Computed values

crystal, functional, remark, segregation energy from its most stable site in bulk Au (negative if bound) [eV]
Ge diffusion along the Σ5 (310)[001] symmetric tilt grain boundary in fcc Au, DFT-PBEsol, the same calculation in r2SCAN missed its lab check, -0.55